{"formula": "a-SiO2/a-HfO2 heterostructure with a ternary oxide interlayer of 50 cation% Mo and 50 cation% Ta", "xc": "r²SCAN", "remark": "a learned potential made the glass", "energy per cation from its crystalline oxide [eV]": 0.048}